DFT results

According to r2SCAN, an H atom (neighbours Ga at 1.69 Å (which has 4 O), In at 1.98 Å (4 O); nearest O at 2.40 and 2.48 Å) at an O vacancy holding one H (charge -1; as H on metal; the missing O was bonded to 1 In, 1 Ga and 1 Zn; nearest metals Ga at 1.7 Å, Zn at 1.7 Å, In at 2.4 Å, Ga at 2.6 Å and In at 2.9 Å) in amorphous InGaZnO4 (remark: such values missed their lab check, which had only other elements; a learned potential made the glass; it may ionize in a larger cell; metals trap two of the electrons, and in HSE06 such forms are almost never as stable as charge +1) has a NQCC C_Q for ²H of 0.072 MHz and a η (EFG) of 0.17.

At the r2SCAN+rVV10//rev-vdW-DF2 level, the reaction CoCp(CO)2* → Co(CO)2* + (Cp)* on Si-terminated CoSi2(111) precovered with 5.4 CH3 per nm² (1.49 nm² cell) (remark: the same calculation in rev-vdW-DF2 missed its lab check on clean surfaces' barriers; the surface itself rearranges; DFT didn't follow the whole path; the clean surface's value is doubtful) shows a change in apparent activation energy relative to the clean surface, both measured from the gas phase of -0.04 eV.